{"compound": "bare Ru(0001) surface versus an amorphous Si3N4 surface with 4.3 NH2 per nm² and 4.3 NH per nm²", "system": "initial uptake of bis(ethylcyclopentadienyl)ruthenium after the inhibitor hexafluoroacetylacetone (enol) (100 Pa; a layer with a one-molecule gap in each cell wherever it stays), precursor partial pressure 10 Pa", "method": "transition-state theory on optB88-vdW//r2SCAN+rVV10 (no better than guessing on published processes)", "remark": "r2SCAN+rVV10 missed its lab check on sticking probabilities; first steps on ideal surfaces, not a film's selectivity; one patch of a glass that a learned potential made; the slab has a lower form; this approach missed its lab check on selectivity; uptake on Ru(0001) may be too high", "lg of the substrate-to-substrate uptake rate ratio, Ru(0001) divided by Si3N4, T = 250 °C": 15.4, "lg of the substrate-to-substrate uptake rate ratio, Ru(0001) divided by Si3N4, T = 350 °C": 13.5}